Computed values

Zn 2-atom cluster on dimerized Si(100)-(2×1) carrying a single H on every dimer atom, lowest in energy among the heaped or upright isomers | r2SCAN+rVV10 | shortest Zn-Zn distance in the cluster 2.65 Å | shortest adsorbate–Si(surface) distance 2.82 Å | Bader net charge on the supported cluster (positive = electron-deficient) 0.16 e | total Hirshfeld spin moment of the cluster 0.0 μ_B | adhesion energy of the cluster to the support, without cluster relaxation energy (positive = attractive) 0.61 eV